Q: What does r²SCAN+rVV10 give for SrGe2S5 (Fd-3m)?
A: The theoretical Eg^dir is 2.55 eV.

Task: estimate the r²SCAN+rVV10 result for BeBrF (P21/c).
Answer: theoretical Eg^dir 6.13 eV

Q: What does HSE06 give for Rb3AsO4 (Pnma)?
A: The theoretical Eg^dir is 5.22 eV and the theoretical Eg (with SOC) is 5.22 eV.

Task: estimate the HSE06 result for KPbPu₂Cl₈ (Pmmm).
Answer: theoretical Eg^dir 0.13 eV

Q: What does HSE06 give for Fe2Cl3F (C2/m)?
A: The theoretical Eg^dir is 3.70 eV.

Task: estimate the r²SCAN result for KNa3Al4Si4O16 (P63).
Answer: theoretical Eg^dir 5.37 eV

Task: estimate the r²SCAN result for Na₃Ca₂TaS₆ (C2/m).
Answer: theoretical Eg^dir 2.04 eV and theoretical Eg (with SOC) 1.76 eV

Q: What does r²SCAN+rVV10 give for C₁₈H₂₀Br₂N₄O₆ (P1̄)?
A: The theoretical Eg^dir is 3.40 eV.

Task: estimate the HSE06 result for FrIBr₂ (R3̄m).
Answer: theoretical Eg^dir 3.14 eV, theoretical Eg (with SOC) 2.64 eV and theoretical minimum direct band gap with spin-orbit coupling 2.93 eV

Q: What does HSE06 give for C₄H₇GaO₈ (Ibam)?
A: The theoretical Eg^dir is 6.50 eV and the theoretical Eg (with SOC) is 6.43 eV.

Q: What does HSE06 give for YTeF (P4/nmm)?
A: The theoretical Eg^dir is 1.70 eV, the theoretical Eg (with SOC) is 1.41 eV and the theoretical minimum direct band gap with spin-orbit coupling is 1.41 eV.

Q: What does HSE06 give for SrFe₃(CO₃)₄ (R3)?
A: The theoretical Eg^dir is 3.82 eV.

Task: estimate the HSE06 result for SrGa2Br8 (C2/m).
Answer: theoretical Eg^dir 4.30 eV, theoretical Eg (with SOC) 4.17 eV and theoretical minimum direct band gap with spin-orbit coupling 4.17 eV

Q: What does HSE06 give for CdZrWO₆ (P4₂nm)?
A: The theoretical Eg^dir is 3.81 eV, the theoretical Eg (with SOC) is 3.73 eV and the theoretical minimum direct band gap with spin-orbit coupling is 3.79 eV.

Q: What does HSE06 give for Ca₃BiP (P4/mbm)?
A: The theoretical Eg^dir is 0.88 eV, the theoretical Eg (with SOC) is 0.52 eV and the theoretical minimum direct band gap with spin-orbit coupling is 0.52 eV.

Q: What does HSE06 give for Tl₃Rh₃NpS₈ (R3̄m)?
A: The theoretical Eg^dir is 0.40 eV.